Task: estimate the binary-encounter-Bethe (BEB) theory on Hartree-Fock orbitals with an ωB97M-V threshold result for gaseous Pd(CO)4 (name: tetracarbonylpalladium) (remark: not checked against measurements; Hartree-Fock's electronic state may differ from DFT's).
Answer: total electron-impact ionization cross section at the peak 15.8 Å² and electron energy E_max at peak ionization cross section 94 eV

Task: estimate the binary-encounter-Bethe (BEB) theory on Hartree-Fock orbitals with an ωB97M-V threshold result for gaseous IrF(NH2) (name: amidofluoroiridium) (remark: not checked against measurements; Hartree-Fock's electronic state may differ from DFT's; a ground state's spin is unsure).
Answer: total electron-impact ionization cross section at the peak 8.76 Å² and electron energy E_max at peak ionization cross section 87 eV

Task: estimate the binary-encounter-Bethe (BEB) theory on Hartree-Fock orbitals with an ωB97M-V threshold result for gaseous Rh(NH2)(chd) (name: amido(1,3-cyclohexadiene)rhodium) (remark: not checked against measurements; Hartree-Fock's electronic state may differ from DFT's).
Answer: total electron-impact ionization cross section at the peak 22.2 Å² and electron energy E_max at peak ionization cross section 76 eV

Task: estimate the binary-encounter-Bethe (BEB) theory on Hartree-Fock orbitals with an ωB97M-V threshold result for gaseous GaCl3(py) (name: trichloro(pyridine)gallium) (remark: not checked against measurements).
Answer: total electron-impact ionization cross section at the peak 22.6 Å² and electron energy E_max at peak ionization cross section 76 eV

Task: estimate the binary-encounter-Bethe (BEB) theory on Hartree-Fock orbitals with an ωB97M-V threshold result for gaseous InEt (name: ethylindium) (remark: not checked against measurements).
Answer: total electron-impact ionization cross section at the peak 10.6 Å² and electron energy E_max at peak ionization cross section 68 eV

Q: What does binary-encounter-Bethe (BEB) theory on Hartree-Fock orbitals with an ωB97M-V threshold give for gaseous AlCl2(NiPr2) (name: dichloro(diisopropylamido)aluminium) (remark: not checked against measurements)?
A: The total electron-impact ionization cross section at the peak is 26.0 Å² and the electron energy E_max at peak ionization cross section is 74 eV.

Q: What does binary-encounter-Bethe (BEB) theory on Hartree-Fock orbitals with an ωB97M-V threshold give for gaseous BF3(NCMe) (name: (acetonitrile)trifluoroboron) (remark: not checked against measurements; its ionization threshold is unsure)?
A: The total electron-impact ionization cross section at the peak is 9.69 Å² and the electron energy E_max at peak ionization cross section is 102 eV.

Task: estimate the binary-encounter-Bethe (BEB) theory on Hartree-Fock orbitals with an ωB97M-V threshold result for gaseous SiHF (name: fluorosilylene).
Answer: total electron-impact ionization cross section at the peak 4.53 Å²

Task: estimate the binary-encounter-Bethe (BEB) theory on Hartree-Fock orbitals with an ωB97M-V threshold result for gaseous Mo(CO)(PMe3) (name: carbonyl(trimethylphosphine)molybdenum) (remark: not checked against measurements; Hartree-Fock's electronic state may differ from DFT's).
Answer: total electron-impact ionization cross section at the peak 22.1 Å² and electron energy E_max at peak ionization cross section 70 eV

Task: estimate the binary-encounter-Bethe (BEB) theory on Hartree-Fock orbitals with an ωB97M-V threshold result for gaseous AlMe(OSiH3) (name: methyl(siloxo)aluminium) (remark: not checked against measurements).
Answer: total electron-impact ionization cross section at the peak 11.4 Å² and electron energy E_max at peak ionization cross section 68 eV

Q: What does binary-encounter-Bethe (BEB) theory on Hartree-Fock orbitals with an ωB97M-V threshold give for gaseous TeCl(NHMe) (name: chloro(methylamido)tellurium) (remark: not checked against measurements)?
A: The total electron-impact ionization cross section at the peak is 13.0 Å² and the electron energy E_max at peak ionization cross section is 66 eV.

Task: estimate the binary-encounter-Bethe (BEB) theory on Hartree-Fock orbitals with an ωB97M-V threshold result for gaseous Se(NMe2)2 (name: bis(dimethylamido)selenium) (remark: not checked against measurements).
Answer: total electron-impact ionization cross section at the peak 19.4 Å² and electron energy E_max at peak ionization cross section 72 eV

Task: estimate the binary-encounter-Bethe (BEB) theory on Hartree-Fock orbitals with an ωB97M-V threshold result for gaseous IrBr3 (name: iridium tribromide) (remark: not checked against measurements; Hartree-Fock's electronic state may differ from DFT's).
Answer: total electron-impact ionization cross section at the peak 15.9 Å² and electron energy E_max at peak ionization cross section 67 eV

Q: What does binary-encounter-Bethe (BEB) theory on Hartree-Fock orbitals with an ωB97M-V threshold give for gaseous SiHI (name: iodosilylene) (remark: not checked against measurements)?
A: The total electron-impact ionization cross section at the peak is 9.65 Å² and the electron energy E_max at peak ionization cross section is 52 eV.

Q: What does binary-encounter-Bethe (BEB) theory on Hartree-Fock orbitals with an ωB97M-V threshold give for gaseous SiMe2I2 (name: diiododimethylsilane) (remark: not checked against measurements)?
A: The total electron-impact ionization cross section at the peak is 18.9 Å² and the electron energy E_max at peak ionization cross section is 60 eV.

Task: estimate the binary-encounter-Bethe (BEB) theory on Hartree-Fock orbitals with an ωB97M-V threshold result for gaseous Sc(OMe)3 (name: trimethoxoscandium) (remark: not checked against measurements; Hartree-Fock's electronic state may differ from DFT's).
Answer: total electron-impact ionization cross section at the peak 16.4 Å² and electron energy E_max at peak ionization cross section 85 eV